Formula; Symmetry; Case; Method; Result
orthorhombic BaGa2B2O7; Cmcm; (111) facet, terminated by half a plane of O, with GaB, O, O, half a plane of O and BO beneath; DFT (r2SCAN); "E − E_VBM of occupied surface states 0.93 eV; energy separation of unfilled surface states below the conduction-band bottom 0.14 eV; scalar surface stress ½ Tr f (positive if tensile) -0.3 N/m"
cryolite-type Na3ScF6; -; (001) facet, NaF-terminated, with F beneath; DFT (r2SCAN); "E − E_VBM of occupied surface states 0.25 eV; scalar surface stress ½ Tr f (positive if tensile) 0.0 N/m"
monoclinic C8H12Li2N2O13; P21/m; (010) facet, terminated by HO2 (out of C2HO2), with 2 H, 2 C (out of C2HO2), O, O, O, 2 C, 3 H, Li2O3N2, 3 H, 2 C, O, O, O and C2HO2 beneath; r2SCAN+rVV10; "E − E_VBM of occupied surface states 0.31 eV; scalar surface stress ½ Tr f (positive if tensile) 0.2 N/m"
monoclinic Ba2CrO4; P21/c; (011) facet, O-terminated, with O and Ba beneath; r2SCAN+U; "E − E_VBM of occupied surface states 0.65 eV; energy separation of unfilled surface states below the conduction-band bottom 0.34 eV; scalar surface stress ½ Tr f (positive if tensile) 0.3 N/m"
orthorhombic Ca2TaN3; Cmc21; (110) facet, N-terminated, with CaTaN beneath; DFT (r2SCAN); "E − E_VBM of occupied surface states 0.22 eV; energy separation of unfilled surface states below the conduction-band bottom 1.66 eV; scalar surface stress ½ Tr f (positive if tensile) 1.6 N/m"
cubic BaCl2; Fm-3m; (110) facet, terminated by half a plane of BaCl2, with BaCl2 beneath; r2SCAN+rVV10; "E − E_VBM of occupied surface states 0.18 eV; scalar surface stress ½ Tr f (positive if tensile) 0.4 N/m"
beta-CaCr2O4; -; (001) facet, O-terminated, with CaO beneath; r2SCAN+U; "E − E_VBM of occupied surface states 1.14 eV; energy separation of unfilled surface states below the conduction-band bottom 0.61 eV; scalar surface stress ½ Tr f (positive if tensile) -0.4 N/m"
tetragonal ZnSiN2; I-42d; (101) facet, terminated by half a plane of N, with Zn beneath; DFT (r2SCAN); "E − E_VBM of occupied surface states 1.53 eV; energy separation of unfilled surface states below the conduction-band bottom 0.90 eV; scalar surface stress ½ Tr f (positive if tensile) 0.3 N/m"
monoclinic CsUO2(SeO3)Cl; P21/c; (011) facet, Cl-terminated, with O beneath; DFT (r2SCAN); "E − E_VBM of occupied surface states 0.24 eV; scalar surface stress ½ Tr f (positive if tensile) 0.0 N/m"
monoclinic La3AsO3; C2/m; (100) facet, O-terminated, with La beneath; DFT (r2SCAN); "E − E_VBM of occupied surface states 0.14 eV; scalar surface stress ½ Tr f (positive if tensile) 1.0 N/m"
triclinic Zn3(BO3)2; P-1; (110) facet, ZnO-terminated, with Zn2O3 beneath; DFT (r2SCAN); "E − E_VBM of occupied surface states 0.56 eV; scalar surface stress ½ Tr f (positive if tensile) 0.0 N/m"
orthorhombic LaSeCl; Pnma; (100) facet, Se-terminated, with Cl beneath; r2SCAN+rVV10; "E − E_VBM of occupied surface states 0.31 eV; scalar surface stress ½ Tr f (positive if tensile) 1.5 N/m"
hexagonal Al2(HPO3)3; P63/m; (10-10) facet, H-terminated, with P beneath; DFT (r2SCAN); "E − E_VBM of occupied surface states 0.14 eV; energy separation of unfilled surface states below the conduction-band bottom 2.87 eV; scalar surface stress ½ Tr f (positive if tensile) -0.1 N/m"
monoclinic Te2O5; P21; (100) facet, O-terminated, with O beneath; DFT (r2SCAN); "E − E_VBM of occupied surface states 0.45 eV; scalar surface stress ½ Tr f (positive if tensile) -0.8 N/m"
antifluorite K2PtCl6; -; (110) facet, terminated by 2 Cl, with K2PtCl2 beneath; r2SCAN+rVV10; "E − E_VBM of occupied surface states 0.19 eV; scalar surface stress ½ Tr f (positive if tensile) 0.0 N/m"
rhombohedral La6MoO12; R-3; (21-34) facet, terminated by 2 O, with La6MoO8 beneath; DFT (r2SCAN); "E − E_VBM of occupied surface states 0.48 eV; scalar surface stress ½ Tr f (positive if tensile) 0.1 N/m"